We ran DD-r2SCANH with spin-orbit coupling on Ba(N3)2 (space group C2/m, no. 12) and found that its computed E_gap is 5.6 eV.
When ScHO (space group F-43m) is calculated with DFT-HSE06, the computed E_gap is 4.3 eV.
When SrNiSi (space group P4/nmm, no. 129) is calculated with r2SCAN+rVV10, the computed E_gap is 0.0 eV.
We ran r2SCAN+rVV10 on V2O5 (space group C2, no. 5) and found that its computed E_gap is 1.4 eV. Measurements on V2O5 (Pmmn) find a band gap of 2.23 eV.
When LiZnNb3O9 (space group P3c1) is calculated with DFT-r2SCAN, the computed E_gap is 3.6 eV.
We ran DFT-HSE06 on BaHI (space group P4/nmm) and found that its computed E_gap is 3.6 eV.
We ran DFT-PBEsol on CaTl2Pb (space group I4/mmm, no. 139) and found that its computed E_gap is 0.0 eV.
We ran DFT-PBEsol on Ti2Ni4P3 (space group Amm2, no. 38) and found that its computed E_gap is 0.0 eV.